Calculated properties

| formula | case | method | remark | result |
|---|---|---|---|---|
| gaseous [Be(NEtMe)2]2 | - | PBE0-D3(BJ) | - | total dipole moment 0.01 D; HOMO energy level -5.60 eV; calculated frontier orbital energy gap 5.36 eV; zero-point vibrational correction 1183.5 kJ/mol; S° at T = 298 K 672 J/(mol K); harmonic wavenumber of the most intense infrared absorption 2958 cm^-1 |
| acac adsorbed on Al/Co-terminated CoAl(110) | acac: acetylacetonate | rev-vdW-DF2 | this method missed its lab check | formation energy relative to CH4(g), H2O(g) and H2(g) 3.47 eV |
| SiH3* on Si-terminated tetragonal MoSi2(112) | 1.24 nm² surface supercell | rev-vdW-DF2 | - | work function of the adsorbate-covered surface at 7.3 per nm² 4.92 eV; mean Bader charge per adsorbate at 7.3 per nm² -0.01 e; work function of the adsorbate-covered surface at 9.7 per nm² 4.79 eV; mean Bader charge per adsorbate at 9.7 per nm² -0.09 e |
| acetylacetone (enol) adsorbed on bare monoclinic HfO2(001) | intact molecule, surface coverage 0.95 nm^-2 | r2SCAN+rVV10 | the surface is metastable, as it has a lower form; at best metastable, as a reacted form is lower in r2SCAN+rVV10; a bond of the surface opens | shortest O-Hf bond length between adsorbate and surface 2.00 angstrom; shortest C-O bond length between adsorbate and surface 1.43 angstrom |